First-principles data

Task: estimate the r2SCAN meta-GGA result for a silicon–carbon divacancy (VSi–VC) in 4H-SiC (in its lowest form at each charge) (remark: the spin is unsure; not checked against measurements).
Answer: lowest eigenvalue of the elastic dipole tensor in charge state 0 (positive for lattice expansion) -4.7 eV, intermediate eigenvalue of the elastic dipole tensor in charge state 0 (positive for lattice expansion) -4.4 eV and maximum eigenvalue of the elastic dipole tensor P_ij for q = 0 (positive = expansive) 4.7 eV